DFT results

WMo3S8 (space group Imm2), -0.8% biaxial strain in the (010) plane by GFN1-xTB (tight binding) (remark: doubtful: it relaxed to a cell whose proportions differ from the given one's by over 8%) → calculated min. direct gap 1.347 eV
β-Zr₂N₂S, P = 4.5 GPa by LDA → calculated min. direct gap 1.580 eV
Ge₂SSe, nanosheet by LDA → calculated min. direct gap 1.331 eV
SrAgSF (space group P4/nmm, No. 129) by BLYP → calculated min. direct gap 1.402 eV